Computed values

Q: What does rev-vdW-DF2 give for Ta2ZnBrCl5 [Cm]?
A: The volume is 21 Å³/atom.